Computed values

N12-SX gives BiAl2Rb2AsH2 (Pm) (under uniaxial strain of -2.4% in the [010] direction, other dimensions fixed) a theoretical smallest direct gap of 2.139 eV.
CHGNet 0.3.0 (machine-learned potential) predicts that rhombohedral AlLaO3 (R-3c) ([1-100], [11-20] shear strain component = +1.2%) has an energy relative to the unstrained cell of 0.412 meV/atom and a shear stress of 0.828 GPa.
M05-2X gives Mo3S4Se2 (Cm) (+3% biaxial strain in the (001) plane) a theoretical band gap of 3.57 eV.
MACE-MPA-0 (machine-learned potential) predicts that Ni4RuPt3 (Pmm2) has a lowest optical phonon at the zone centre (negative if imaginary) of 51.86 cm⁻¹.
HSE gives Sr2Mn3Sb2O2 (I4/mmm) (spins alternating (100) planes) a net magnetic moment of 0.00 μB per atom.
r2SCAN+rVV10 gives AuPt4Mn5 (P4/mmm) (remark: not the ground state; doubtful) a spin polarisation near the Fermi level of -14.82 %.
CHGNet 0.3.0 (machine-learned potential) gives InZr2N MAX phase (+0.5% axial strain in the [0001] direction) a volume of 18.0 Å³ per atom.
PET-OMat-S (machine-learned potential) gives RuTlCsBr6 (P42/mmc) a formation energy of -0.92 eV per atom.